Calculated properties

We ran r²SCAN+D3(BJ) on the neutral point defect Ga_i in ordered In0.875Ga0.125Se (space group No. 156) (48 atoms per supercell) and found that its maximum host-atom displacement is 0.347 Å.
We ran r²SCAN on the neutral point defect H_i in lanthanum ruthenium rhodium arsenide (LaRuRhAs2) (space group No. 119) (25 atoms per supercell) and found that its maximum host-atom displacement is 0.269 Å.
We ran r²SCAN on the neutral point defect Vac_Te in ordered BeCd0.5Hg0.5Te2 (space group No. 82) (40 atoms per supercell) and found that its maximum host-atom displacement is 1.678 Å.
When the neutral point defect Pd_Cu (next to 6 Cu and 8 Pd) in palladium copper germanide (Pd6Cu5Ge) (space group No. 71) (24 atoms per supercell) is calculated with r²SCAN, the maximum host-atom displacement is 0.085 Å.
When the neutral point defect In_i in ordered In0.375Ga0.5Al0.125As (space group No. 8) (32 atoms per supercell) is calculated with r²SCAN, the maximum host-atom displacement is 2.454 Å.
We ran r²SCAN on the neutral point defect F_i in silver titanium fluoride (Ag3TiF7) (space group No. 160) (33 atoms per supercell) and found that its maximum host-atom displacement is 0.346 Å.
We ran r²SCAN on a neutral Li interstitial in Li4Sr3Si2N6 (space group C2/m) (45-atom cell) and found that its maximum host-atom displacement is 0.152 Å.
When the neutral point defect In_i in calcium indium lead chloride (CaIn2PbCl6) (space group No. 146) (30 atoms per supercell) is calculated with r²SCAN, the maximum host-atom displacement is 2.365 Å.
We ran r²SCAN on the neutral point defect C_i in titanium tantalum carbide (Ti4TaC4) (space group No. 87) (36 atoms per supercell) and found that its maximum host-atom displacement is 0.088 Å.
When the neutral point defect N_i in intermetallic Hf2MoGa5 (space group No. 139) (32 atoms per supercell) is calculated with r²SCAN, the maximum host-atom displacement is 0.154 Å.
When the neutral point defect Ar_i in chromium gallium selenide (Cr2GaSe4) (space group No. 227) (28 atoms per supercell) is calculated with r²SCAN, the maximum host-atom displacement is 1.708 Å.
When the neutral point defect H_i in zirconium zinc antimonide (Zr6ZnSb2) (space group No. 157) (27 atoms per supercell) is calculated with r²SCAN, the maximum host-atom displacement is 0.061 Å.